When a neutral La interstitial (La_i) in La3CaTe4 (P63/mmc, no. 194) (64-atom simulation cell, with respect to the elemental phases) is calculated with DFT (PBEsol) (remark: doubtful), the energy of formation is 1.89 eV.
When a neutral H interstitial defect (H_i) in CuSbSnS4 (Imma, no. 74) (28-atom simulation cell, with respect to the elemental phases) is calculated with DFT (r2SCAN), the energy of formation is 0.48 eV.
When a neutral Au-on-Li antisite (next to 4 Ge and 4 Li) in Li2AuGe (F-43m) (32-atom cell, from the pure elements) is calculated with PET-OMat-S (machine-learned potential), the energy of formation is 0.83 eV.
When a neutral B interstitial in Co8Ge3Si5 (R3) (64-atom cell, from the pure elements) is calculated with DFT (PBEsol), the energy of formation is 2.47 eV.
When a neutral Al antisite on the P site (Al_P) (next to 4 In) in AlIn6P2As5 (Cm, no. 8) (42-atom simulation cell, with respect to the elemental phases) is calculated with PBEsol+D3 (remark: doubtful: it includes the strain energy of another functional's geometry), the energy of formation is 2.46 eV.
We ran DFT (PBEsol) on a neutral B interstitial defect (B_i) in InCu (P63/mmc, no. 194) (24-atom supercell, Cu-rich conditions) (remark: doubtful) and found that its energy of formation is 1.73 eV.
We ran PET-OMat-S (machine-learned potential) on a neutral Ar interstitial in BaIrAlO6 (P312) (54-atom cell, from the pure elements) and found that its energy of formation is 2.09 eV.
We ran r²SCAN+SOC on a neutral He interstitial defect (He_i) in CuSrP (P-6m2, no. 187) (24-atom simulation cell, with respect to the elemental phases) and found that its energy of formation is 0.96 eV.
When a neutral vacant Si site (Va_Si) (next to 4 Hf, 1 Si and 4 Ta) in Ta3Hf2Si4 (P21/c, no. 14) (36-atom simulation cell, with respect to the elemental phases) is calculated with DFT (r2SCAN), the energy of formation is 2.58 eV.
We ran hybrid DFT (HSE06) on a neutral S vacancy (next to 2 Sn and 1 Ti) in WTiSn2S8 (C2/m) (24-atom cell, from the pure elements) (remark: doubtful: it includes the strain energy of another functional's geometry) and found that its energy of formation is 0.42 eV.
We ran DFT (r2SCAN) on a neutral vacant P site (Va_P) (site 3 of 4) in Al5Ga3P4As4 (R3m, no. 160) (48-atom simulation cell, with respect to the elemental phases) and found that its energy of formation is 4.00 eV.
When a neutral C antisite on the N site (C_N) in HgC4N2H4Br2 (C2/m, no. 12) (26-atom simulation cell, with respect to the elemental phases) is calculated with HSE06+D3(BJ) (remark: doubtful: it includes the strain energy of another functional's geometry), the energy of formation is 2.13 eV.
When a neutral vacant Co site (Va_Co) (site 2 of 2) in Al4CuCo3 (P4/mmm, no. 123) (32-atom simulation cell, with respect to the elemental phases) is calculated with hybrid DFT (HSE06) (remark: doubtful: it includes the strain energy of another functional's geometry), the energy of formation is 0.98 eV.
We ran hybrid DFT (HSE06) on a neutral vacant N site (Va_N) (site 4 of 6) in AlGa2N3 (Pm, no. 6) (48-atom simulation cell, with respect to the elemental phases) and found that its energy of formation is 5.51 eV.
When a neutral Ni antisite on the Cu site (Ni_Cu) in Al3CuNi4 (P4/mmm, no. 123) (32-atom simulation cell, with respect to the elemental phases) is calculated with PET-OMat-S (machine-learned potential), the energy of formation is 0.10 eV.
We ran r²SCAN+D3(BJ)-ATM+SOC on a neutral As antisite on the N site (As_N) (site 2 of 3) in In6N5As (Cm, no. 8) (36-atom simulation cell, with respect to the elemental phases) (remark: doubtful: it includes the strain energy of another functional's geometry) and found that its energy of formation is 0.90 eV.
When a neutral Te vacancy (site 3 of 6) in Cd8SSeTe6 (R3m) (48-atom cell, from the pure elements) is calculated with DFT (r2SCAN), the energy of formation is 2.77 eV.
We ran WC on a neutral N vacancy (next to 1 Al, 2 Sc and 3 Y) in Y3Sc4AlN8 (P2) (32-atom cell, from the pure elements) (remark: doubtful: it includes the strain energy of another functional's geometry) and found that its energy of formation is 3.65 eV.
We ran DFT (PBEsol) on a neutral Sn antisite on the Pt site (Sn_Pt) (site 2 of 4) in SnPt9Zr2 (P4/mmm, no. 123) (24-atom simulation cell, with respect to the elemental phases) and found that its energy of formation is 2.42 eV.
We ran hybrid DFT (HSE06) on a neutral Sn antisite on the Cu site (Sn_Cu) (site 1 of 6) in Sn4Cu11Ni (Pmm2, no. 25) (32-atom simulation cell, with respect to the elemental phases) (remark: doubtful: it includes the strain energy of another functional's geometry) and found that its energy of formation is 1.61 eV.
When a neutral vacant S site (Va_S) (site 2 of 4) in pseudo-hollandite Cr5TlS8 (28-atom simulation cell, with respect to the elemental phases) is calculated with r²SCAN+rVV10 (remark: not the ground state; doubtful: it includes the strain energy of another functional's geometry), the energy of formation is 3.90 eV.
We ran WC on a neutral Fe antisite on the Rh site (Fe_Rh) in Al3Rh2Fe (P4/mmm, no. 123) (24-atom simulation cell, with respect to the elemental phases) (remark: doubtful: it includes the strain energy of another functional's geometry) and found that its energy of formation is 1.82 eV.
We ran DFT (r2SCAN) on a neutral Hf antisite on the P site (Hf_P) in Pd2HfP2 (P-3m1, no. 164) (30-atom simulation cell, with respect to the elemental phases) and found that its energy of formation is 2.17 eV.
We ran PBEsol+D3(BJ) on a neutral P vacancy (site 4 of 5) in Ga3Al5P5As3 (Cm) (32-atom cell, from the pure elements) (remark: doubtful: it includes the strain energy of another functional's geometry) and found that its energy of formation is 4.09 eV.
We ran vdW-DF3-opt1 on a neutral vacant N site (Va_N) (next to 1 Al and 5 Sc) in AlSc4YN6 (Pm, no. 6) (24-atom simulation cell, with respect to the elemental phases) (remark: doubtful: it includes the strain energy of another functional's geometry) and found that its energy of formation is 3.76 eV.
We ran DFT (PBEsol) on a neutral La-on-Y antisite in Na2LaYSe4 (P2/m) (32-atom cell, from the pure elements) and found that its energy of formation is -0.02 eV.
When a neutral vacant P site (Va_P) in Ga2In2PSb3 (P3m1, no. 156) (32-atom simulation cell, with respect to the elemental phases) is calculated with DFT (LDA) (remark: doubtful: it includes the strain energy of another functional's geometry), the energy of formation is 2.30 eV.
When a neutral Rh vacancy (site 2 of 3) in La2Rh4AuAs3 (P-4m2) (30-atom cell, from the pure elements) is calculated with DFT (PBEsol), the energy of formation is 1.38 eV.
We ran hybrid DFT (HSE06) on a neutral Ta antisite on the Rh site (Ta_Rh) in Rh2V3Ta3 (R32, no. 155) (32-atom simulation cell, with respect to the elemental phases) (remark: doubtful: it includes the strain energy of another functional's geometry) and found that its energy of formation is 2.03 eV.
When a neutral vacant In site (Va_In) (next to 1 P and 3 Sb) in GaInPSb (Cm, no. 8) (36-atom simulation cell, with respect to the elemental phases) is calculated with hybrid DFT (HSE06) (remark: doubtful: it includes the strain energy of another functional's geometry), the energy of formation is 2.59 eV.
We ran DFT (PBEsol) on a neutral vacant Se site (Va_Se) (site 6 of 8) in ZnHgSe2 (P3m1, no. 156) (48-atom simulation cell, with respect to the elemental phases) and found that its energy of formation is 2.11 eV.
When a neutral Sc-on-Zn antisite (next to 8 Sc, 3 Si and 3 Zn) in Sc4Zn3Si (R-3m) (32-atom cell, from the pure elements) is calculated with DFT (r2SCAN), the energy of formation is 1.41 eV.